Computed values

| formula | symmetry | case | method | remark | result |
|---|---|---|---|---|---|
| Co2Ir2Ni | Cm | - | PBEsol+SOC | - | density of states within about 0.4 eV of the Fermi energy 1.458 states/eV per atom; highest spin magnetic moment among all atomic sites 1.290 μ_B; magnitude of the largest atomic orbital magnetic moment 0.085 μ_B |
| Zr$_6$Al$_2$GaN$_3$ | C2/m, No. 12 | - | DFT (PBEsol) | - | density of states within about 0.4 eV of the Fermi energy 0.371 states/eV per atom; G$_{Hill}$ 84.13 GPa; modulus of elasticity (Hill average) 212.2 GPa; maximum zone-centre vibrational frequency of the computational cell 530.4 1/cm; alloy formation enthalpy from the R$\bar{3}$m parent compounds Zr$_2$GaN and Zr$_2$AlN 3.288 meV per atom; ν$_{VRH}$ 0.261 |
| Ca$_6$AgAuAl$_4$ | I4/mmm, No. 139 | lattice parameters set to Ca$_6$AgAuIn$_4$ values | DFT (PBEsol) | - | density of states within about 0.4 eV of the Fermi energy 0.557 states/eV per atom |
| PdPtSn2 | Pmn21 | - | HSE06 hybrid DFT | - | density of states within about 0.4 eV of the Fermi energy 0.226 states/eV per atom; G$_{Hill}$ 45.40 GPa; modulus of elasticity (Hill average) 120.6 GPa; maximum zone-centre vibrational frequency of the computational cell 193.6 1/cm; alloy formation enthalpy from the Pnma parent compounds PdSn and PtSn -12.90 meV per atom; ν$_{VRH}$ 0.328 |
| Cu3Au-type PtNi$_3$ | - | - | HSEsol | - | density of states within about 0.4 eV of the Fermi energy 0.491 states/eV per atom; degree of spin polarisation around E$_F$ -54.39 %; highest spin magnetic moment among all atomic sites 0.949 μ_B |
| Sc$_6$N$_3$S$_2$O | C2/m, No. 12 | - | HSE12s+SOC | - | density of states within about 0.4 eV of the Fermi energy 0.249 states/eV per atom |
| Ba4LiZn3Ge4 | I-42m | - | BEEF-vdW | - | density of states within about 0.4 eV of the Fermi energy 0.371 states/eV per atom |
| HfTi$_2$C$_3$ | P$\bar{3}$m1, No. 164 | - | HSE06 hybrid DFT | - | density of states within about 0.4 eV of the Fermi energy 0.079 states/eV per atom; G$_{Hill}$ 85.05 GPa; modulus of elasticity (Hill average) 223.9 GPa; elastic constant C$_{11}$ 264.6 GPa; elastic constant C$_{12}$ 206.8 GPa; elastic constant C$_{13}$ 93.37 GPa |
| GeSe2 | Pbcn | - | SG4 | doubtful: it relaxed to a cell whose proportions differ from the given one's by over 8% | density of states within about 0.4 eV of the Fermi energy 0.193 states/eV per atom |
| SiSe | P-1 | - | DFT-LDA | - | density of states within about 0.4 eV of the Fermi energy 0.088 states/eV per atom |
| Nb$_3$Ir | Pm$\bar{3}$n, No. 223 | - | SCAN | - | density of states within about 0.4 eV of the Fermi energy 0.665 states/eV per atom |
| ZrW3S7Se | P3m1 | - | optB88-vdW | - | density of states within about 0.4 eV of the Fermi energy 0.398 states/eV per atom |
| NaFe$_2$BiO$_6$ | R3, No. 146 | - | OFR2 | - | density of states within about 0.4 eV of the Fermi energy 0.321 states/eV per atom; degree of spin polarisation around E$_F$ -18.43 %; highest spin magnetic moment among all atomic sites 3.256 μ_B |
| Sc$_4$BiAs$_2$Te | Cmmm, No. 65 | - | r2SCAN+SOC | - | density of states within about 0.4 eV of the Fermi energy 0.326 states/eV per atom; alloy formation enthalpy from the Cmmm parent compounds Sc$_4$Bi$_3$Te and Sc$_4$As$_3$Te 86.32 meV per atom |
| Cu$_3$AsSeS$_3$ | R3m, No. 160 | - | r2SCAN-L | - | density of states within about 0.4 eV of the Fermi energy 0.457 states/eV per atom; alloy formation enthalpy from the P$\bar{4}$3m parent compounds Cu$_3$AsS$_4$ and Cu$_3$AsSe$_4$ 5.326 meV per atom |
| Ti$_2$NbC$_2$Si | P$\bar{6}$m2, No. 187 | - | HSE06 hybrid DFT | - | density of states within about 0.4 eV of the Fermi energy 0.318 states/eV per atom |
| IrRu$_3$ | Imm2, No. 44 | - | r2SCAN meta-GGA | - | density of states within about 0.4 eV of the Fermi energy 0.808 states/eV per atom; maximum zone-centre vibrational frequency of the computational cell 249.9 1/cm; ΔH$_{mix}$ from the P63/mmc end members Ru and Ir -69.33 meV per atom |
| Ba$_2$Ga$_3$Si | P6/mmm, No. 191 | -3% (11$\bar{2}$0) biaxial strain, out-of-plane dimension fixed | DFT (PBEsol) | - | density of states within about 0.4 eV of the Fermi energy 0.524 states/eV per atom; E$_{strain}$ 18.28 meV per atom; mean in-plane stress (negative in compression) -3.951 GPa |
| Cd$_3$Au$_3$Ag$_2$ | C2/m, No. 12 | - | DFT (PBEsol) | - | density of states within about 0.4 eV of the Fermi energy 0.277 states/eV per atom; G$_{Hill}$ 21.56 GPa; modulus of elasticity (Hill average) 60.98 GPa; maximum zone-centre vibrational frequency of the computational cell 164.5 1/cm; ν$_{VRH}$ 0.414; longitudinal wave velocity of the polycrystalline aggregate 3.319 km/s |
| NiPt5Cu4Ga2 | C2/m | at 8 GPa | SOGGA | - | density of states within about 0.4 eV of the Fermi energy 0.428 states/eV per atom |
| Rh$_3$Cu$_6$In$_2$Sn | C2/m, No. 12 | - | optPBE-vdW | - | density of states within about 0.4 eV of the Fermi energy 0.334 states/eV per atom; alloy formation enthalpy from the P4/mmm parent compounds RhCu$_2$In and RhCu$_2$Sn -7.724 meV per atom |
| Ga$_2$SbTe$_2$Se$_2$ | Cm, No. 8 | - | LAK | - | density of states within about 0.4 eV of the Fermi energy 0.406 states/eV per atom |
| BaRh2Cd | R-3m | - | r2SCAN+SOC | - | density of states within about 0.4 eV of the Fermi energy 0.705 states/eV per atom |
| MgInGa$_4$S$_8$ | F$\bar{4}$3m, No. 216 | - | PBEsol+D3(BJ) | - | density of states within about 0.4 eV of the Fermi energy 0.185 states/eV per atom |
| Ti$_4$MoWAl$_6$ | C2/m, No. 12 | +1.6% uniaxial strain parallel to [010] | DFT (PBEsol) | - | density of states within about 0.4 eV of the Fermi energy 0.596 states/eV per atom; E$_{strain}$ 1.713 meV per atom; σ (uniaxial, tension positive) 2.606 GPa |
| Au$_2$GeTe$_3$ | Cmc2$_1$, No. 36 | - | r2SCAN+D3(BJ) | - | density of states within about 0.4 eV of the Fermi energy 0.251 states/eV per atom |
| MgY$_3$O | Pm$\bar{3}$m, No. 221 | - | PBEsol+SOC | - | density of states within about 0.4 eV of the Fermi energy 0.729 states/eV per atom |
| SrCaRh$_2$Sn$_2$ | Imma, No. 74 | - | r2SCAN meta-GGA | - | density of states within about 0.4 eV of the Fermi energy 0.665 states/eV per atom; maximum zone-centre vibrational frequency of the computational cell 197.4 1/cm; alloy formation enthalpy from the P4/nmm parent compounds SrRhSn and CaRhSn 6.351 meV per atom |
| IrCuAl$_4$ | P4/mcc, No. 124 | - | HSE06 hybrid DFT | - | density of states within about 0.4 eV of the Fermi energy 0.321 states/eV per atom |
| Hf$_6$MoW$_2$Pd$_3$ | Cmmm, No. 65 | - | DFT (PBEsol) | doubtful: it relaxed to a cell whose proportions differ from the given one's by over 8% | density of states within about 0.4 eV of the Fermi energy 0.682 states/eV per atom; G$_{Hill}$ 64.21 GPa; modulus of elasticity (Hill average) 171.4 GPa; maximum zone-centre vibrational frequency of the computational cell 196.4 1/cm; alloy formation enthalpy from the P4/mmm parent compounds Hf$_2$MoPd and Hf$_2$WPd 0.568 meV per atom; ν$_{VRH}$ 0.335 |
| InNiSb | F$\bar{4}$3m, No. 216 | - | HSE06 hybrid DFT | - | density of states within about 0.4 eV of the Fermi energy 0.331 states/eV per atom |
| Nb$_3$Ru$_6$In$_2$Ga | Immm, No. 71 | - | DFT-LDA | - | density of states within about 0.4 eV of the Fermi energy 0.233 states/eV per atom |